First-principles data

amorphous In-Ga-Zn oxide (In:Ga:Zn = 1:3:2), Ga atom (neighbours O at 1.81, 1.88 and 1.90 Å; nearest metal Zn at 2.92 Å; 1.73 Å from the defect) with the most spin in its sphere at an O vacancy (charge +1; the missing O was bonded to 2 Ga and 1 Zn; nearest metals Ga at 1.7 Å, Ga at 1.8 Å, Zn at 2.0 Å, Ga at 2.7 Å and Zn at 3.4 Å)
functional: LAK on r2SCAN geometries
remark: not checked against measurements; a learned potential made the glass; the isotropic part lacks core polarization; this form is never the stable one in HSE06
A_iso(⁶⁹Ga): 1663 MHz
smallest-magnitude principal value of the ⁶⁹Ga hyperfine tensor: 1590 MHz
⁶⁹Ga hyperfine principal value (intermediate in magnitude): 1592 MHz
⁶⁹Ga HFC tensor principal value of greatest magnitude: 1808 MHz

fifth transition state in the aqueous cleavage of the Ge-O bond of Ge(OH)F2-OGe(OH)3 (a cluster model of GeO2) by water, 3 further explicit waters, in pure water, associative path; at this point: Ge-O breaks
functional: ωB97M-V/SMD//B3LYP-D4
Wiberg bond index (WBI) for the Ge-O bond to the departing group: 0.08
partial charge on the central Ge from IAO population analysis: 1.81 e
q_IAO(leaving O): -0.84 e

180° ferroelectric domain wall on (100) in tetragonal PbTi0.750Zr0.250O3, one random arrangement of 180 sites
functional: r2SCAN+rVV10
avg. Pb bond length, mid-domain: 2.734 angstrom
avg. Ti bond length, mid-domain: 1.979 angstrom
avg. Zr bond length, mid-domain: 2.104 angstrom
mean bond distance around Pb atoms at the domain wall: 2.836 angstrom
mean bond distance around Ti atoms at the domain wall: 1.981 angstrom
mean bond distance around Zr atoms at the domain wall: 2.099 angstrom

SiH adsorbed on Si-terminated tetragonal WSi2(112), 1.24 nm² cell
functional: rev-vdW-DF2
work function Φ at 0.8 nm⁻²: 4.48 eV
mean net charge per adsorbate from Bader analysis, coverage 0.8 per nm²: 0.05 e
work function Φ at 9.6 nm⁻²: 4.47 eV
mean net charge per adsorbate from Bader analysis, coverage 9.6 per nm²: 0.00 e

a-SiCN:H (39 at.% H, Si36N22C28H54), reaction Si-N + HF → Si-F + H-N of one molecule with one Si-N bond, at one 1.73 Å bond picked as typical, with the attacked Si bonded to 1 H and 3 N, and the leaving N to 3 Si at angles of 100° and 131° to the bond
functional: r2SCAN on r2SCAN+rVV10 geometries
remark: the same calculation in r2SCAN+rVV10 missed its lab check on reaction energies; the glass is a bond-switching model; the attacked bond doesn't fully break
reaction energy ΔE referenced to the isolated molecule and the bare glass, negative if favorable: -0.13 eV

AlCl3 on Ru(0001)
functional: RPBE//rev-vdW-DF2
remark: the same calculation in rev-vdW-DF2 missed its lab check; some starts fell apart, so it may be short-lived
surface binding energy of the adsorbate, E_b (negative if bound): -1.16 eV
E_f [reference phases: Al(s), HCl(g), H2(g)]: -4.05 eV

gas-phase dissociative electron attachment e⁻ + InMe(nPr) → In(nPr) + CH3⁻
functional: r2SCAN-D4//ωB97X-D3(BJ)
remark: not checked against measurements
thermochemical threshold at 0 K: 1.28 eV

the gas-phase dissociative ionization e⁻ + MoOBr → MoO⁺ + Br + 2 e⁻
functional: B2GP-PLYP-D3(BJ)//ωB97X-D3(BJ)
remark: not checked against measurements; a ground state's spin is unsure
thermochemical threshold at 0 K: 11.60 eV

HfSiO4 (I41/amd), vacancy of O, charge -3, spin 1/2, about Cs symmetry, nucleus: Si with 3 O at 1.77 to 1.78 Å and 1 Hf at 2.53 Å, 2.53 Å from the atom with the most spin
functional: r2SCAN on HSE06 geometries
remark: the state is in doubt; the isotropic part lacks core polarization
²⁹Si Fermi contact term: 35.0 MHz
anisotropic ²⁹Si hyperfine constant b (A∥ = a + 2b): -17.6 MHz

non-crystalline In–Ga–Zn oxide with [In]:[Ga]:[Zn] = 2:1:1, In atom (bonded to 5 O; 3.66 Å from the defect) at interstitial H (charge +1; as a hydroxyl; nearest metals Zn at 2.6 Å, In at 2.6 Å, In at 2.6 Å, Zn at 3.0 Å and Ga at 3.0 Å)
functional: r²SCAN
remark: such values missed their lab check, which had only other elements; a learned potential made the glass
¹¹⁵In nuclear quadrupole coupling constant (C_Q): 160 MHz
η (EFG): 0.75

gas-phase conversion of AlF3 to AlClF2 via protonolysis by HCl with release of HF
functional: CCSD(T)//ωB97X-D3(BJ)
remark: the same calculation in ωB97M-V missed its lab check on activation energies; the saddle lies below the separated products
activation enthalpy at 298 K relative to the separated reactants on the singlet surface: -16.7 kJ mol⁻¹

ZnCl2 sublimation, framework structure, space group I-42d, 2 formula units per primitive cell
functional: r2SCAN-D4//rev-vdW-DF2
remark: the same calculation in rev-vdW-DF2 missed its lab check on differences between like compounds
electronic sublimation energy (no vibrational corrections): 148.3 kJ mol⁻¹
subl. enthalpy (298 K): 144.8 kJ mol⁻¹
ΔE_disp (D4 part of the static sublimation energy): 21.5 kJ mol⁻¹